DFT results

Formula & Space group & Case & Theory & Remark & Result \\
\hline
a-InGaZnO$_4$ (cooling rate 3 K/ps) & - & Zn atom (bonded to 4 O at 1.88 to 2.16 Å), melt-quench model no. 7, without defects & HSE06 on r2SCAN geometries & such values missed their lab check; a learned potential made the glass; the sign means little, as η is near 1 & quadrupole coupling C_Q of ⁶⁷Zn -30.4 MHz \\
orthorhombic TiSi$_2$ & Fddd, #70 & W$_{i}$ migration, c > b > a & RPBE on r2SCAN geometries & not checked against measurements & migration barrier (in all three dimensions) 1.23 eV; solution energy at the highest saddle (against bulk W) 4.36 eV; energy of the true interstitial above the lowest form, where it takes a host atom's site 0.29 eV; migration barrier as a true interstitial, never resting on a host atom's site 0.94 eV \\